DFT results

We ran r2SCAN meta-GGA on Ra2Ge in #62 and found that its phonon mean free path at which the normalized cumulative κ_L reaches 0.5 (BTE with r2SCAN, T = 300 K) is 13.9 nm and its four-phonon contribution to the total scattering rate of heat-carrying phonons at room temperature (BTE, r2SCAN) is 10.8 %.

When LiCoMnO4 in #74 is calculated with r2SCAN meta-GGA, the energy of the FM state above the lowest magnetic order (collinear or noncollinear) is 3 meV per magnetic atom.

We ran r2SCAN meta-GGA on Au2ZnAl in #99 and found that its bulk modulus B is 115 GPa.

When Cu2CdSnTe2S2 in #42 is calculated with r²SCAN+rVV10, the net magnetic moment μ is 0.00 μB per atom.

We ran r2SCAN meta-GGA on Y2NiGaGe5 in #38 and found that its crystal density is 6.43 g/cm3, its decomposition energy (negative if stable) is 35 meV per atom, its E_coh is 4.45 eV atom⁻¹ and its electronic DOS g(E_F) is 0.36 per eV per atom.

We ran r2SCAN meta-GGA on the (211) face of antiperovskite Ho3InN and found that its surface energy per unit area is 1.51 J/m^2.

We ran r2SCAN meta-GGA on Nb2GaC MAX phase in #194 and found that its ΔE_f is -0.61 eV atom⁻¹.

We ran r²SCAN+rVV10 on the (111) surface of Dy3TlS in Pnma and found that its surface energy per unit area is 1.31 J/m^2.